Calculated properties

[DFT (PBEsol)] magnesium gallium telluride MgGa2Te4 (space group C2): strong-absorption edge at α = 10 × 10⁴ cm⁻¹ = 1.944 eV, R(589 nm) = 41.53 %, refractive index n (λ = 589 nm) = 4.374, optical extinction coefficient at a wavelength of 589 nm = 1.021, refractive index n (λ = 193 nm) = 1.257, optical extinction coefficient at a wavelength of 193 nm = 2.338